Computed values

cyclo[C(CHC)CHCHCHCH] adsorbed on Al-terminated Ni2Al3(10-11) by rev-vdW-DF2 (remark: this method missed its lab check) -> formation energy relative to CH₄(g) and H₂(g) 6.70 eV
CCHCHC adsorbed on Rh(211) precovered with 5.6 O per nm², 1.07 nm² cell by rev-vdW-DF2 (remark: this method missed its lab check on clean surfaces; the layer rearranges into a higher form than its reference, and a lower one may exist; the search may have missed a lower arrangement of the layer) -> formation energy relative to CH₄(g) and H₂(g) 4.41 eV, change in adsorption energy relative to the clean surface (positive = weaker binding) 0.72 eV
oxygen vacancy near the a-La₂O₃/a-SiO₂ interface, 3.1 Å into a-La₂O₃ from interface 1, 4 La neighbors, EF = E_VBM(a-La₂O₃), O₂ molecule reference by r2SCAN (remark: one site in one model; a lower structure may be missing; not checked against measurements) -> E_f (q = +2) -0.46 eV
chlorine interstitial defect in amorphous In-Ga-Zn oxide of metal composition In:Ga:Zn = 1:3:6, site where the -1 charge state is a chloride anion, Cl coordinated to one In at 2.55 Å and two Zn at 2.58 and 2.64 Å, EF at the conduction band edge, with respect to 1/2 Cl₂ by DD-PBE0 (remark: a learned potential made the glass; not checked against measurements; one site in one model) -> E_f (q = -1) -1.97 eV